Ru2Al3 [I4/mmm, tetragonal], point defect Mg_Al, lowest of the nonequivalent sites, elemental-reference or zero-vacancy-energy bounds for the rich limits, equilibrium with other compounds disregarded; DFT-r2SCAN (remark: not checked against measurements); heat of solution of bulk magnesium at the Ru-rich limit 0.17 eV; heat of solution of bulk magnesium at the Al-rich limit 1.45 eV
reaction of HF with Al(OH)2(H2O)–SbH2 (model compound for AlSb) that cleaves the Al–Sb linkage in aqueous solution, explicit solvation by 3 further H2O, 1 mol dm⁻³ etchant, mechanism in which the metal first coordinates the new ligand; LC-ωPBE-D3(BJ)/SMD//B3LYP-D4 (remark: this method missed its lab check; includes the metal's uptake of water; the metal may hold too few waters); Gibbs energy of the second intermediate relative to the separated reactants (with the bond broken and a new group other than water on the metal, 25 °C) -42.6 kJ/mol; free energy of the third activated complex (H transfer) relative to the sum of the individual reactant free energies at 25 °C -28.5 kJ/mol